DFT results

* amorphous SiO2 film surface with an areal OH density of 4.1/nm², reaction O-H* + ZrCl4 → O-ZrCl3* + HCl, simulation cell cross-section 1.45 nm²: r2SCAN+rVV10 (remark: one patch of a glass that a learned potential made; the slab has a lower form) H–Cl separation at the saddle point for the bond that forms 1.43 Å, Zr–O separation at the saddle point for the bond that forms 2.12 Å, dTS(O–H) of the bond cleaved in the reaction 1.39 Å, dTS(Zr–Cl) of the bond cleaved in the reaction 2.81 Å, lower bound on the imaginary frequency of the transition state 364 cm-1, ZPE(TS) − ZPE(separated reactants) -0.09 eV